Computed values

compound  system  functional  ¹⁷O principal hyperfine coupling constant (smallest in magnitude) [MHz]  intermediate-magnitude principal value of the ¹⁷O hyperfine tensor [MHz]  oxygen-17 hyperfine interaction tensor eigenvalue farthest from zero [MHz]  core correction A1c to the ¹⁷O Fermi-contact hyperfine coupling [MHz]
m-HfO2  tantalum–nitrogen defect pair (Ta_Hf–N_O), charge -1, spin 1/2, on the O site with 4 Hf at a mean 2.20 Å, about C1 symmetry, nucleus: O with 3 Hf at 2.14 to 2.22 Å and 1 Ta at 2.18 Å, 2.18 Å from the atom with the most spin  HSE06  4.51  7.37  -9.83  2.33